First-principles data

According to PET-OMat-S (machine-learned potential), Al2GaBSb4 (Imm2, no. 44) has a formation energy per atom of 0.35 eV/atom.

According to rev-vdW-DF2, GePS (C2/m, no. 12) has an electronic DOS in a window of about ±0.2 eV centered on the Fermi energy of 0.301 states/eV per atom.

According to DFT (PBEsol), InAl2P2As (Imm2) has a conduction-band effective mass of 0.34 m_e.

According to DFT (PBEsol), Li2AgNaRb4Te4 (I-42m, no. 121) has a formation energy per atom of -0.91 eV/atom.